Simulation summary

boron thiophosphate in I-4, no. 82 / DFT-LDA / arithmetic mean of the Voigt and Reuss shear moduli 31.27 GPa / Young's modulus E in the Hill approximation 76.47 GPa / second-order elastic constant C11 88.15 GPa / second-order elastic constant C12 -0.95 GPa / second-order elastic constant C13 45.53 GPa / second-order elastic constant C33 79.71 GPa
lanthanum molybdenum sulfide in R-3, no. 148, Se substituting for S (4-fold site), 1 out of 16 / r2SCAN meta-GGA (remark: doubtful) / density of states within about 0.4 eV of the Fermi energy 0.288 states/eV per atom
Ir3Zr, slab cut parallel to the (111) plane, approximately 9 Å thick, with Cd on the outermost Ir sites / SCAN / density of states within about 0.2 eV of the Fermi energy 0.443 states/eV per atom
W3NbSe3S5 in Pm, no. 6 / rev-vdW-DF2 / density of states within about 0.4 eV of the Fermi energy 0.379 states/eV per atom
SnGe7Si4 in Cm, no. 8, P substituting for Si (site 4 of 4), dopant: P, 8.33% / DFT (PBE) / lattice parameter along the a axis 15.05 Å / cell parameter along the b axis 4.061 Å / unit-cell edge length c 9.625 Å / average distance from the impurity site to the 4 nearest atoms 2.453 Å / ΔV_atom/V_atom 0.111 %
Zr3Se2S4, two-dimensional structure / MS2 / directional harmonic mean hole mass ⟨1/mh*⟩⁻¹ 0.279 m_e
Pb4SSe3 in Pmm2, no. 25, I substituting for Se (site 2 of 2), dopant: I, 8.33% / rev-vdW-DF2 / lattice parameter along the a axis 4.345 Å / cell parameter along the b axis 12.31 Å / unit-cell edge length c 4.363 Å / average distance from the impurity site to the 6 nearest atoms 3.315 Å / ΔV_atom/V_atom 1.625 %
AgO4I in I-42m, (100) surface, 13.0 Å film / r2SCAN meta-GGA / ionization potential 6.86 eV
platinum monosulfide in P42/mmc, no. 131, (101) face, d_slab = 12.2 Å / DFT (PBEsol) / ionization potential 5.44 eV
CuPt-ordered Ga2AsSb, Si substituting for As, 1 out of 7 / PET-MAD-S 1.6 (machine-learned potential) / energy of substitution 0.94 eV
Hg4MgS5 in I-4m2, no. 119 / DFT (PBEsol) / lattice parameter along the a axis 4.147 Å / unit-cell edge length c 28.92 Å / ρ_calc 6.589 g/cm^3 / mean nearest-neighbour distance 2.519 Å / shortest interatomic distance 2.452 Å
BiSb3Te6 in Cm, no. 8, two-dimensional structure, layer count 1 / PBE+D3(BJ) / electron affinity 3.93 eV
Nb2Ta2Y4O15N in P1, no. 1 / DFT (PBE) / largest local spin magnetic moment μ_spin 0.480 μ_B
TiMoSi4 in F222, (110) surface, 4.0 Å film / MACE-MPA-0 (machine-learned potential) / γ_surf 1.88 J/m²
Ga4TeSe3 in P2/m, no. 10 / DFT-LDA / electron band mass 0.11 m_e
InAl2GaO6 in R3 / PBE+D3 (remark: doubtful: it includes the strain energy of another functional's geometry) / ΔEf -2.49 eV per atom
Al3ScZnMgO8 in R3m, no. 160 / rigid-ion Morse (force field) / arithmetic mean of the Voigt and Reuss shear moduli 82.24 GPa / Young's modulus E in the Hill approximation 217.2 GPa / ω_max(Γ) of the simulation cell 908.9 1/cm / energy relative to the composition-weighted average of MgZnAl4O8 and MgZnSc4O8 in their F-43m forms 48.10 meV per atom / Poisson's ratio (Voigt–Reuss–Hill average) 0.320 / polycrystalline longitudinal elastic wave velocity vl 8.759 km s⁻¹
Al2PAs in R3m, no. 160, (11-20) face, d_slab = 7.9 Å / DFT (PBE) / mean nearest-neighbour distance 2.388 Å / z_max − z_min of the slab's atomic positions 6.612 Å / shortest interatomic distance 2.333 Å
Sc4InN5 in C2/m, neutral Sc vacancy (site 2 of 2), 30-atom cell, from the pure elements / DFT (PBEsol) / formation enthalpy 9.40 eV
NbTiO4 in I-4m2, no. 119, (100) face, d_slab = 3.9 Å / DFT (PBE) / γ_surf 0.48 J/m²
HgCd2SeTe2 in P3m1, no. 156, (11-20) face, d_slab = 4.5 Å / HSE06 hybrid DFT / ionization potential 5.79 eV
IrO2 in P42/mnm, (001) surface, 4.7 Å film / DFT (PBE) / work function φ 4.75 eV
cubic lithium sulphide / DFT (PBE) / direction-averaged optical dielectric constant 3.888 / static refractive index n(0) averaged over directions 1.972 / signed birefringence (nε − nω) 0.000
SnGeSi4 in P3m1, (11-20) surface, 4.0 Å film, hydrogen-capped / DFT (PBE) / ionization potential 5.08 eV